DFT results

Formula	Space group	Case	Functional	Least plasma energy over polarisations [eV]	Ratio of the second-greatest to the greatest of the three principal plasma energies	Reflectance at 633 nm [%]	Plasmonic quality −ε1/ε2 at 633 nm	Lightness L*	Redness a*
PtY3TeI2	R3m	wavelength: 633, thickness: 10	r2SCAN meta-GGA	0.48	1	21	0.00	45	17